Sr2Ag2Al [Immm]
functional: r2SCAN
EPC constant λ: 0.339
electron MFP at 300 K: 7.347 nm

NbNiSi [Imma]
functional: r2SCAN
EPC constant λ: 0.243
electron MFP at 300 K: 6.587 nm